Within r2SCAN with semicore states, a Ga atom (bonded to 4 O at 1.81 to 1.87 Å) in reduced-density amorphous InGaZnO₄ (ρ = 5.24 g cm⁻³) (quenched, defect-free, sample ID 7) (remark: such values missed their lab check; a learned potential made the glass) is found to have a ⁷¹Ga QCC (C_Q) of -19.0 MHz.